Computed values

formula  system  theory  remark  E$_{t}$ − E$_{v}$ (+1/0), a-Si$_{3}$N$_{4}$ [eV]
interstitial O atom in the vicinity of the SiO$_{2}$/Si$_{3}$N$_{4}$ interface  0.5 Å from interface 1 in a-Si$_{3}$N$_{4}$, bonded to 2 Si for q = +1 and to 2 Si for q = -2  TASK  one site in one model; one charge is only metastable; the glass itself may hold the carrier; the same calculation in HSE06 missed its lab check  -0.23